Calculated properties

[HISS + one-dimensional multiphonon theory with HSE06 coupling] IGZO in P2/m, complex of a zinc-site vacancy and aluminum substituting for gallium (V_Zn–Al_Ga), cation-ordered cell, M = 1 μB at charge -1, M = 0 μB at charge -2 (remark: one charge is never the lowest (negative U); the carrier changes its orbital on the way; such values missed their lab check badly, and real capture can be far faster): direct non-radiative multiphonon capture cross-section for electrons at 300 K, defect initially in charge state -1 = 1.7e-19 cm²
[one-shot HSE06 on r2SCAN+rVV10 orbitals and geometries] vacuum-separated Hf₀.₅Zr₀.₅O₂ (111) slab containing 10 cation planes and constructed from the non-centrosymmetric orthorhombic structure (space group Pca2_1), polar c axis, layer-by-layer Hf/Zr ordering, no adsorbates (remark: not checked against measurements; the k-mesh can miss a band edge): ionization potential of the positively poled surface = 3.99 eV, IP on the negative side of the polarization = 7.96 eV, electron affinity of the positive polar surface = 2.03 eV, electron affinity (negative polarization face) = 5.99 eV, computed energy gap (counting any surface states) = 1.97 eV
[HSE06] β-silicon nitride in P6₃/m, silver substituting for silicon (Ag_Si), charge +1, spin 2, about Cs symmetry, nucleus: Si with 4 N at 1.71 to 1.76 Å, 1.76 Å from the atom with the most spin, the higher in axial coupling's size of 2 such (remark: the ground state is unsure; the isotropic part lacks core polarization): smallest-magnitude principal value of the ²⁹Si hyperfine tensor = 7.23 MHz, ²⁹Si principal hyperfine coupling constant (intermediate in magnitude) = 7.88 MHz, largest-magnitude principal value of the ²⁹Si hyperfine tensor = 7.93 MHz
[r²SCAN] NH-decorated O vacancy near the interface of orthorhombic HfO₂(100) on an amorphous SiO₂ layer, offset 0.7 Å from interface no. 1 toward the interior of the orthorhombic HfO₂ (remark: one site in one model; the passivant doesn't stay bonded at the defect; includes a wider rearrangement of the stack; its depth differs with its charge; the same calculation in HSE06 missed its lab check): Et − EV (+6/+4, o-HfO₂) = 0.22 eV
[r²SCAN] nickel monosilicide in Pnma, vacancy-mediated migration of potassium, substitutional on the Si site, paired with a Si vacancy, b < a < c setting: net atomic charge of K from Bader analysis, lowest-energy state = 0.64 e, m_K, lowest-energy state = 0 Bohr magnetons, relaxation volume in the lowest-energy state = 12.3 Å3, closest K-Ni contact in the lowest-energy structure = 2.64 Å, closest K-Si contact in the lowest-energy structure = 2.81 Å
[PBEsol] polar orthorhombic (Pca21) HfO2 with Nd on 6.25% of the cation sites and compensating vacancies on 1.56% of the O sites, (001) film at 0% biaxial strain, one quasi-random Hf30Nd2O63 cell (remark: not checked against measurements): ⟨ε^S⟩, static relative permittivity = 22.9, through-thickness static dielectric constant at fixed strain = 23.7, orientationally averaged ε∞ = 5.10, static dielectric constant for E ∥ a (long axis), clamped cell = 20.4, constant-strain static dielectric constant, b-axis component = 24.7, static dielectric constant along the polar c axis at fixed strain = 23.7
[harmonic transition-state theory on r2SCAN+rVV10//rev-vdW-DF2] surface reaction N₂H₄(ads) → 2 NH₂(ads) on Rh(211) with 1.7 preadsorbed Cp ligands per nm², in-plane cell area 1.78 nm² (remark: the same calculation in rev-vdW-DF2 missed its lab check on clean surfaces' barriers; the search may have missed a lower arrangement of the layer; any barrier to entering the layer is left out; the slab's lower magnetic state isn't used): log10 of the probability of reaction per impinging gas molecule at 300 °C, provided the layer does not block it = 0.0
[a mean-field microkinetic model on RPBE//rev-vdW-DF2 (worse than guessing on published processes)] Ru(cymene)(chd)/O₃ thermal ALD process for Ru on Ru(101̄5), doses: 10 Pa for 2 s then 100 Pa for 10 s, with 5 s purges, chd: 1,3-cyclohexadiene, cymene: p-cymene (remark: this model missed its lab check; every site acts as a step edge in the model; the precursor already loosens a ligand as it lands; the model has no sink for the precursor's carbon, so any that stays limits growth; saturation is unsure, as dense layers rebuild the surface; unlimited, CVD-like growth from an endless supply of gas; the outcome rests on a by-product's vapour pressure, which is very unsure): net Ru GPC at 400 °C = 20000 atoms/nm²